DFT-r2SCAN run on CuAu4Sn (space group No. 47) finished: density of states at the Fermi level = 0.28 per eV per atom
DFT-r2SCAN run on Sc2CoCu (space group P4/mmm) finished: density of states at the Fermi level = 0.52 per eV per atom